DFT results

Task: estimate the DFT-HSE06 result for In2AlGaS4 (C2) (remark: doubtful: it includes the strain energy of another functional's geometry).
Answer: energy of formation -0.71 eV/atom

Task: estimate the DFT-HSE06 result for ZrNiSi (Imma).
Answer: energy of formation -0.73 eV/atom

Q: What does DFT-r2SCAN give for Au2InSn3 (P-4m2)?
A: The energy of formation is -0.11 eV/atom.

Q: What does DFT-r2SCAN give for ZrNbVN3 (P6322)?
A: The energy of formation is -1.23 eV/atom.

Task: estimate the DFT (LDA) result for HfTaCu (P4/mmm).
Answer: energy of formation 0.05 eV/atom

Task: estimate the PET-OMat-S (machine-learned potential) result for PdAu2AgIn (P3m1).
Answer: energy of formation -0.15 eV/atom

Q: What does PET-OMat-S (machine-learned potential) give for BaZn2GaSi (I4mm)?
A: The energy of formation is -0.32 eV/atom.

Q: What does DFT-HSE06 give for PtSnS (Pca21) (remark: doubtful: it includes the strain energy of another functional's geometry)?
A: The energy of formation is -0.69 eV/atom.

Q: What does DFT-PBEsol give for NaBeSb (P-6m2)?
A: The energy of formation is -0.14 eV/atom.

Q: What does PET-OMat-S (machine-learned potential) give for NbNiSi (P63mc)?
A: The energy of formation is -0.57 eV/atom.

Q: What does r2SCAN-L give for ZrPt8 (I4/mmm)?
A: The energy of formation is -0.51 eV/atom.

Task: estimate the r2SCAN+SOC result for Mo5WH6 (P-62m).
Answer: energy of formation 0.04 eV/atom

Q: What does SevenNet-0 (machine-learned potential) give for Pb4SeTe3 (P4/mmm)?
A: The energy of formation is -0.46 eV/atom.

Task: estimate the SCAN+rVV10 result for Rb3KS2 (P-4m2).
Answer: energy of formation -1.26 eV/atom

Q: What does DFT-PBEsol give for HfSn2GeO8 (Cmm2)?
A: The energy of formation is -2.14 eV/atom.

Task: estimate the SCAN+rVV10 result for MgHfZnGa (Pmmm).
Answer: energy of formation -0.34 eV/atom

Q: What does DFT (LDA) give for In8P4As3Sb (P3m1)?
A: The energy of formation is -0.17 eV/atom.

Q: What does DFT-HSE06 give for MgGaP (P4/nmm)?
A: The energy of formation is -0.37 eV/atom.

Q: What does DFT-r2SCAN give for AuAgBr6 (R-3)?
A: The energy of formation is -0.26 eV/atom.

Q: What does DFT-r2SCAN give for LaCuOS (P4/nmm)?
A: The energy of formation is -2.28 eV/atom.

Q: What does r2SCAN+D3(BJ)-ATM give for SrAs2S4 (P1) (remark: doubtful: it includes the strain energy of another functional's geometry)?
A: The energy of formation is -0.86 eV/atom.

Q: What does DFT-PBEsol give for Y2SSeH2 (P-3m1)?
A: The energy of formation is -1.57 eV/atom.

Task: estimate the rev-vdW-DF2 result for K3RbPd2H4 (Amm2) (remark: doubtful: it includes the strain energy of another functional's geometry).
Answer: energy of formation -0.27 eV/atom

Task: estimate the DFT-r2SCAN result for Na5CuSb2 (R-3m).
Answer: energy of formation -0.45 eV/atom